First-principles data

| compound | space group | method | elastic shear modulus [GPa] | Young modulus [GPa] |
|---|---|---|---|---|
| Ca5Ni2Sb | I4/mcm | r2SCAN | 20 | 51 |